Computed values

With PBEsol, we obtain for VCrMnGe (space group F-43m) (uniaxially strained by -3.6% along [110], zero transverse strain) (remark: doubtful) a density of states within about 0.2 eV of the Fermi level of 0.850 states/eV per atom, a mean Fermi velocity of 2.044 10⁵ m/s, a spin polarisation near the Fermi level of -55.56 %, a largest spin moment on one atom of 1.256 μB, a magnetocrystalline anisotropy (positive for an easy axis) of -0.003 meV/atom and a magnetocrystalline anisotropy per volume (positive for an easy axis) of -0.048 MJ/m³.

Calculations on Ba2In7Sn (space group P-4m2) with BLYP yield a density of states within about 0.2 eV of the Fermi level of 0.296 states/eV per atom.

With PBEsol, we obtain for Hf4ZrN4 (space group I4/m) (under biaxial strain of -1.5% in the (001) plane) (remark: doubtful: the average over energy may be far from the value at the Fermi level itself, and can even change the other way) a density of states within about 0.2 eV of the Fermi level of 0.421 states/eV per atom.

Calculations on Cr5Ga2C3 (space group R-3m) (at p = 4 GPa) with PBEsol yield a density of states within about 0.2 eV of the Fermi level of 0.957 states/eV per atom.

With r2SCAN+rVV10, we obtain for AgCS3 (space group R-3c) a density of states within about 0.2 eV of the Fermi level of 0.404 states/eV per atom.

Calculations on AsTe (space group Fm-3m) (uniaxial strain ∥ [001]: -0.5%) with LDA yield a density of states within about 0.2 eV of the Fermi level of 0.493 states/eV per atom, a mean Fermi velocity of 15.88 10⁵ m/s, an energy relative to the unstrained cell of 0.275 meV/atom and a uniaxial stress, positive in tension of -0.761 GPa.

Calculations on Ba2IrCuAl4 (space group Amm2) (+1.2% biaxial strain in the (100) plane) with r²SCAN yield a density of states within about 0.2 eV of the Fermi level of 0.511 states/eV per atom, an energy relative to the unstrained cell of 2.315 meV/atom and a mean in-plane stress, positive in tension of 1.313 GPa.

With OFR2, we obtain for Hf7Mo (space group I4/mmm) (on the lattice of Ta7Mo) a density of states within about 0.2 eV of the Fermi level of 1.261 states/eV per atom.

Calculations on Mn2NiAl3 (space group P4/mmm) with vdW-DF-cx yield a density of states within about 0.2 eV of the Fermi level of 0.497 states/eV per atom, a spin polarisation near the Fermi level of -30.32 % and a largest spin moment on one atom of 2.058 μB.

Calculations on FeCo3 (space group Pm-3m) with LDA yield a density of states within about 0.2 eV of the Fermi level of 1.327 states/eV per atom, a mean Fermi velocity of 2.576 10⁵ m/s, a spin polarisation near the Fermi level of -35.14 % and a largest spin moment on one atom of 2.378 μB.

With r2SCAN+rVV10, we obtain for SnWSSe3 (space group Pm) a density of states within about 0.2 eV of the Fermi level of 0.231 states/eV per atom.

With PBEsol, we obtain for VRuCoAl (space group P4mm) (in the unit cell of VRuCoGa) a density of states within about 0.2 eV of the Fermi level of 0.774 states/eV per atom, a mean Fermi velocity of 1.738 10⁵ m/s, a spin polarisation near the Fermi level of 39.05 %, a shear modulus (Hill average) of 107.9 GPa, a Young's modulus (Hill average) of 278.3 GPa and an elastic constant C11 of 329.0 GPa.

Calculations on BaIrIn2 (space group Cmcm) (under biaxial strain of -0.5% in the (001) plane) with r²SCAN yield a density of states within about 0.2 eV of the Fermi level of 0.474 states/eV per atom.

Calculations on V3Cr5 (space group P4/mmm) (under biaxial strain of +1% in the (110) plane) with r²SCAN yield a density of states within about 0.2 eV of the Fermi level of 0.601 states/eV per atom and a mean in-plane stress, positive in tension of 3.600 GPa.

With r²SCAN, we obtain for yttrium antimonide (space group Pm-3m) (in the unit cell of LaSb) a density of states within about 0.2 eV of the Fermi level of 0.559 states/eV per atom.

With GFN1-xTB (tight binding), we obtain for NbW2Se6 (space group Cm) a density of states within about 0.2 eV of the Fermi level of 0.625 states/eV per atom.

With r²SCAN, we obtain for Nb6AlAu (space group Pm-3) a density of states within about 0.2 eV of the Fermi level of 1.552 states/eV per atom.

Calculations on NiAs-type chromium(II) sulfide (space group P6_3/mmc) (in the unit cell of NbS) with WC yield a density of states within about 0.2 eV of the Fermi level of 0.853 states/eV per atom, a mean Fermi velocity of 3.238 10⁵ m/s, a spin polarisation near the Fermi level of -15.86 % and a largest spin moment on one atom of 2.736 μB. In experiments on unstrained CrS (monoclinic, C2/c), the ordered moment is 3.4 μB (for Cr, neutron diffraction).

Calculations on gold (space group I4/mmm) with r²SCAN yield a density of states within about 0.2 eV of the Fermi level of 0.268 states/eV per atom, a mean Fermi velocity of 14.59 10⁵ m/s, an elastic constant C11 of 141.0 GPa, an elastic constant C13 of 145.7 GPa and an elastic constant C44 of 31.09 GPa.

Calculations on Zr2Pt3 (space group Immm) (on the lattice of Nb2Pt3) with r²SCAN yield a density of states within about 0.2 eV of the Fermi level of 0.704 states/eV per atom.

With LDA, we obtain for Cr3Ni (space group Pm-3n) a density of states within about 0.2 eV of the Fermi level of 1.432 states/eV per atom.

With PBEsol, we obtain for Sr2BaNbO6 (space group C2/m) (in the unit cell of Sr2CaNbO6) a density of states within about 0.2 eV of the Fermi level of 0.877 states/eV per atom.

With MN12-SX, we obtain for MoRh (space group P4/mmm) (under biaxial strain of -1.6% in the (001) plane) a density of states within about 0.2 eV of the Fermi level of 0.369 states/eV per atom and a mean Fermi velocity of 10.02 10⁵ m/s.

With PBEsol+SOC, we obtain for URhIn (space group P-62m) (under biaxial strain of +0.5% in the (0001) plane) a density of states within about 0.2 eV of the Fermi level of 1.859 states/eV per atom, a largest spin moment on one atom of 1.450 μB and a largest orbital moment on one atom, in size of 1.974 μB.